Computed values

We ran r2SCAN on Pb_Ag (site 1 of 7) in Au3Ag7In2 [No. 156] (1 of 28 replaced) (remark: doubtful: the cells may differ in a second way, such as a distortion that only some of them made, so their differences needn't come from the stated change) and found that its cell length a is 2.976 Å, its unit-cell edge length c is 29.64 Å, its average of the 12 shortest interatomic distances from the doping site is 3.247 Å and its volume change per atom is 3.229 %.